Calculated properties

Compound; System; Method; Remark; Result
thermal ALD of Mo₂N on Mo/N-terminated β-Mo₂N(001) from Mo(C₆H₆)₂, then (CH₃)₂NNH₂; doses: 10 Pa for 2 s then 100 Pa for 10 s, with 5 s purges; a mean-field microkinetic model on optB88-vdW//rev-vdW-DF2 (worse than guessing on published processes); "this model missed its lab check; the model lacks some of a nitride's states, so a lack of growth may be false; the model has no sink for the precursor's carbon, so any that stays limits growth; saturation is unsure, as dense layers rebuild the surface; no growth of Mo2N, with solid C favoured; that may be false, as this functional puts deposition too far uphill"; "net areal density of Mo atoms added per cycle at 100 °C 0.00 atoms/nm²; net areal density of N atoms added per cycle at 100 °C 0.00 atoms/nm²; net areal density of Mo atoms added per cycle at 200 °C 0.00 atoms/nm²; net areal density of N atoms added per cycle at 200 °C 0.0082 atoms/nm²; net areal density of Mo atoms added per cycle at 300 °C 0.00 atoms/nm²; net areal density of N atoms added per cycle at 300 °C 0.00 atoms/nm²"
thermal ALD of MoSi2 on Si-terminated tetragonal MoSi2(112) from Mo(N(CH3)2)4, then Si2Cl6, then H2; doses: 10 Pa for 2 s then 100 Pa for 10 s then 100 Pa for 10 s, with 5 s purges; a mean-field microkinetic model on r2SCAN+rVV10//rev-vdW-DF2 (worse than guessing on published processes); "this model missed its lab check; growth from the precursor alone may be false; the model has no sink for the precursor's carbon, so any that stays limits growth; unlimited, CVD-like growth from an endless supply of gas, off the film's composition"; "net areal density of Mo atoms added per cycle at 400 °C 1100 atoms/nm²; net areal density of Si atoms added per cycle at 400 °C 0.030 atoms/nm²"